Simulation summary

Formula; Symmetry; Functional; Remark; Energy of mixing from Pd3Cu5 and Pd3Au5 in the Cmmm structure [meV/atom]
Au2Cu3Pd3; Cmmm; OFR2; doubtful: it includes the strain energy of another functional's geometry; -12.48